First-principles data

Task: estimate the HSE06 on r2SCAN geometries result for Se_As at the As core of the 30° Shockley partial dislocation in cubic gallium arsenide (GaAs) (F-43m, No. 216) (Burgers vector 1/6⟨112⟩, line along ⟨110⟩, glide plane (111), core structure: glide set, with its core atoms paired along the line, one defect per 16.0 Å of line) (remark: the same calculation in r2SCAN missed its lab check in Si; includes the potential of a charged line, which depends on the cell).
Answer: defect–dislocation binding energy at midgap EF, q = -1 at the core and q = +1 in the bulk, positive for attraction 0.59 eV and binding energy to the dislocation in charge state +1 (positive = attractive) -0.03 eV

Q: What does HISS + one-dimensional multiphonon theory with HSE06 coupling give for a complex of substitutional boron on the silicon site and substitutional carbon on the silicon site in beta-silicon nitride (P6₃/m, No. 176) (μ_tot(q = +1) = 2 μB, μ_tot(q = 0) = 1 μB, q = 0 in a metastable atomic configuration) (remark: from an extrapolated curve; such values missed their lab check badly, and real capture can be far faster)?
A: The hole capture cross-section σp at 300 K via direct multiphonon emission, defect charge q = 0 before capture is 1.1e-14 cm².

Q: What does GGA-PBEsol give for diffusion of the Ti self-interstitial along the coincidence interface of C54 TiSi2(001) with Ru(0001) (matched at 1:3 surface cells, rotated by 29.9°, Ru strained by 2% and 1.4%, with a the shortest axis and c the longest) (remark: the same calculation in r2SCAN missed its lab check; an idealized interface; metastable, as the host can rebuild around the defect; the defect's lowest form includes an antisite, and might come apart)?
A: The segregation energy of the defect from the TiSi₂ lattice interior (negative = trapped at the boundary) is -0.28 eV.

Task: estimate the GGA-PBEsol result for a single Sb adatom on uncoated RuO₂(110) (before reaction with the surface) (remark: the same calculation in r2SCAN+rVV10 missed its lab check; the slab's magnetism may be an artefact).
Answer: −E_ads, relative to the free atom (positive for stable adsorption) 3.12 eV